Simulation summary

| formula | space group | case | method | remark | result |
|---|---|---|---|---|---|
| amorphous In-Ga-Zn oxide (In:Ga:Zn = 2:3:1) | - | O atom (neighbours Ga at 1.82 Å (which has 4 O), Ga at 1.88 Å (4 O), In at 2.23 Å (6 O); 1.76 Å from the defect) at an O vacancy (charge +2; the missing O was bonded to 1 In and 2 Ga; nearest metals Ga at 1.9 Å, Ga at 2.3 Å, In at 2.5 Å, In at 3.0 Å and Ga at 3.2 Å) | r²SCAN with half a core hole | such values missed their lab check; a learned potential made the glass | shift in the O K-edge absorption threshold with respect to the same atom without the defect 0.26 eV; centre-of-gravity shift of the O K-edge absorption spectrum with respect to the same atom in the defect-free cell -0.39 eV |
| AlTiN2 | I4_1/amd, #141 | iridium substituting for titanium (IrTi), an ordered alloy | optB86b-vdW on r²SCAN geometries | not checked against measurements | solution energy of Ir relative to bulk Ir and bulk Ti 5.64 eV |
| amorphous phase of GeSe2 | - | reaction Ge-Se + H2 → Ge-H + H-Se of one molecule with one Ge-Se bond, at one 2.53 Å bond picked for a low transition state, with the attacked Ge bonded to 3 Se, and the leaving Se to 2 Ge at an angle of 89° to the bond, at the transition state | r²SCAN+rVV10 | a learned potential made the glass | net Bader charge of the germanium atom under attack 0.75 e; net atomic charge of the leaving Se from Bader analysis -0.55 e; Bader charge of the molecule-derived attacking H -0.16 e; net atomic charge of the transferred H from Bader analysis 0.11 e |
| amorphous In-Ga-Zn-O (In:Ga:Zn = 5:1:3) | - | O atom (bonded to 2 In and 1 Zn; 2.91 Å from the defect) at an O vacancy holding two H (charge 0; as two H on metals; the missing O was bonded to 2 In, 1 Ga and 1 Zn; nearest metals Zn at 2.1 Å, Ga at 2.1 Å, In at 2.2 Å, In at 2.3 Å and In at 3.4 Å) | HSE06 on r²SCAN geometries | such values missed their lab check; a learned potential made the glass | ¹⁷O C_Q 5.19 MHz |
| Pca2₁ HfO2 with Al on 3.12% and V on 3.12% of the cation sites | - | stress-free, one quasi-random Hf30AlVO64 cell, uniform polarization reversal with oxygen crossing the cation planes, through Pbcm | r²SCAN+rVV10 | - | mean anion travel with respect to the cation sublattice 0.753 Å; anion effective charge Z_eff averaged over its displacement -2.04 e |
| amorphous In-Zn-O with In:Zn = 5:1 | - | O atom (of those within 4 Å) whose 1s level changes most at an O vacancy (charge +2) | LAK with a full core hole on r²SCAN geometries | such values missed their lab check; a learned potential made the glass; some sites aren't minima in HSE06; some sites include a lasting rearrangement of the glass | site-averaged O K-edge XANES onset energy (34 sites, 0.25 Mb cross-section criterion, 1 eV broadening, energy scale aligned with the measured ZnO peak) 531.12 eV; lowest O K-edge XAS onset energy among 34 sites (at a cross section of 0.25 Mb, broadened by 1 eV, aligned to the experimental ZnO peak) 529.92 eV; upper end of the range of oxygen K-edge onsets across 34 sites (defined at 0.25 Mb, 1 eV spectral broadening, energy axis calibrated with the measured ZnO peak) 531.72 eV; site-to-site variation in the oxygen K-edge onset (1σ, 34 sites) 0.38 eV; O K-edge absorption onset averaged over the 4 sites bonded to 2 In and 1 Zn (0.25 Mb threshold, 1 eV broadening, calibrated to the measured ZnO peak) 531.15 eV; O K-edge onset for O bonded to 3 In (σ = 0.25 Mb, 1 eV broadening, calibrated to expt. ZnO peak, avg. of 7 sites) 530.64 eV |
| pristine RuAl(110) | - | ordered monolayer of the phosphonic acid C6H2F5O3P (R-PO(OH)2 → RPO3H* + ½ H2, R = pentafluorophenyl) | BEEF-vdW on rev-vdW-DF2 geometries | this kind of calculation missed its lab check; r2SCAN+rVV10's magnetism here may be an artefact | most stable coverage by energy per molecule (among 2.66, 3.19 and 3.99) 3.99 molecules/nm² |
| hydroxylated hexagonal La2O3(0001), with 10.0 OH per nm² | - | reaction O-H* + Zr(NEtMe)4 → O-Zr(NEtMe)3* + HNEtMe (first ligand exchange), 1.20 nm² cell | r²SCAN+rVV10 | crowded by its periodic images | ZPE(TS) − ZPE(adsorbed state) -0.10 eV; ZPE correction to the transition state energy, referenced to the separated reactants -0.07 eV |